monoclinic HfPtS3Se (space group Pm, monoclinic), 2D slab, thickness of 2 layers; HSE06+D3; cleavage energy 0.29 J/m²